Calculated properties

HSE06 predicts that the Ti–vacancy complex (TiGa–VGa) in monoclinic Ga$_2$O$_3$ (charge +1, spin 1/2, on the Ga site with 4 O at a mean 1.84 Å and the Ga site with 4 O at a mean 1.84 Å, about C2 symmetry, nucleus: Ga with 4 O at 1.82 to 1.87 Å, 3.53 Å from the atom with the most spin, mean of 2 alike) (remark: the ground state is unsure; may be spin-contaminated; the isotropic part lacks core polarization) has a gallium-69 contact hyperfine constant of 49.6 MHz and a ⁶⁹Ga anisotropic hyperfine parameter b (A∥ = a + 2b) of -1.19 MHz. PBEsol on HSE06 geometries predicts that As on N's site next to Mn on Ga's site in wurtzite GaN [P63mc] (charge +2, spin 1, about C3v symmetry, nucleus: Ga with 4 N at 1.93 to 1.95 Å, 5.82 Å from the atom with the most spin, mean of 6 alike) (remark: the isotropic part lacks core polarization) has a gallium-69 contact hyperfine constant of 2.77 MHz and a ⁶⁹Ga anisotropic hyperfine parameter b (A∥ = a + 2b) of 0.34 MHz.